When gaseous BH3(py) (name: trihydrido(pyridine)boron) is calculated with G0W0@ωB97X-D3(BJ)//ωB97X-D3(BJ), the BE of occupied level 1 (levels counted from the highest, degeneracies grouped) is 9.9 eV, the BE of occupied level 2 (levels counted from the highest, degeneracies grouped) is 10.5 eV, the BE of occupied level 3 (levels counted from the highest, degeneracies grouped) is 10.6 eV, the BE of occupied level 4 (levels counted from the highest, degeneracies grouped) is 11.9 eV, the BE of occupied level 5 (levels counted from the highest, degeneracies grouped) is 12.2 eV and the BE of occupied level 6 (levels counted from the highest, degeneracies grouped) is 14.0 eV.
We ran G0W0@ωB97X-D3(BJ)//ωB97X-D3(BJ) on gaseous Si(vinyl)Cl (name: chloro(vinyl)silicon) and found that its BE of occupied level 1 (levels counted from the highest, degeneracies grouped) is 9.1 eV, its BE of occupied level 2 (levels counted from the highest, degeneracies grouped) is 11.0 eV, its BE of occupied level 3 (levels counted from the highest, degeneracies grouped) is 11.9 eV, its BE of occupied level 4 (levels counted from the highest, degeneracies grouped) is 12.2 eV, its BE of occupied level 5 (levels counted from the highest, degeneracies grouped) is 12.6 eV and its BE of occupied level 6 (levels counted from the highest, degeneracies grouped) is 14.4 eV.
We ran G0W0@ωB97X-D3(BJ)//ωB97X-D3(BJ) on gaseous C2H5Br (name: bromoethane) and found that its BE of occupied level 1 (levels counted from the highest, degeneracies grouped) is 10.4 eV, its BE of occupied level 2 (levels counted from the highest, degeneracies grouped) is 12.6 eV, its BE of occupied level 3 (levels counted from the highest, degeneracies grouped) is 13.6 eV, its BE of occupied level 4 (levels counted from the highest, degeneracies grouped) is 14.2 eV, its BE of occupied level 5 (levels counted from the highest, degeneracies grouped) is 15.5 eV and its BE of occupied level 6 (levels counted from the highest, degeneracies grouped) is 16.4 eV.
We ran G0W0@ωB97X-D3(BJ)//ωB97X-D3(BJ) on gaseous ZnMe(OPh) (name: methyl(phenoxo)zinc) and found that its BE of occupied level 1 (levels counted from the highest, degeneracies grouped) is 7.9 eV.